Simulation summary

DFT-LDA gives Mg4IrCu3 in P4/mmm an average volume per atom of 14.4 Å3/atom. SevenNet-l3i5 (machine-learned potential) predicts that tetragonal MgCdPb2Sb4 in I-4, tetragonal has an average volume per atom of 38.6 Å3/atom.